Calculated properties

Task: estimate the AM05 result for tetragonal AlIr2Mo (P4/mmm, no. 123).
Answer: electronic DOS in a window of about ±0.2 eV centered on the Fermi energy 0.295 states/eV per atom and Fermi velocity averaged over the Fermi surface 6.965 10⁵ m/s

Task: estimate the vdW-DF2 result for In3SbTe2 (Immm) (at 0.5 GPa).
Answer: calculated VBM–CBM gap 0.0 eV

Task: estimate the r2SCAN result for In2AlGaTe3Se (Cm).
Answer: E_mix (ref. In2AlGaSe4 and In2AlGaTe4, both Cm) -0.290 meV/atom

Task: estimate the r2SCAN result for trigonal SnYRbBr6 (P312, no. 149).
Answer: volume 40 Å³/atom

Task: estimate the HSE06 result for hexagonal InPd (P6_3/mmc, no. 194).
Answer: electronic DOS in a window of about ±0.2 eV centered on the Fermi energy 0.330 states/eV per atom

Task: estimate the SevenNet-0 (machine-learned potential) result for cubic AlScYIn (F-43m, no. 216).
Answer: VRH shear modulus G 12.07 GPa, Young's modulus (Voigt–Reuss–Hill average) 34.27 GPa, elastic stiffness constant C11 75.01 GPa, elastic stiffness constant C12 68.28 GPa, elastic stiffness constant C44 26.25 GPa and Poisson's ratio (Hill) 0.419

Task: estimate the HSE06+D3 result for orthorhombic SrO4Br2 (Ccce, no. 68).
Answer: calculated smallest valence-to-conduction band gap at the same k-point 3.704 eV

Task: estimate the r2SCAN result for orthorhombic Al2PAsO8 (Cmmm, no. 65).
Answer: lowest ω_opt(Γ) (< 0 if imaginary) 191.7 cm⁻¹, mean clamped-ion dielectric constant 3.507 and long-wavelength index of refraction (isotropic average) 1.873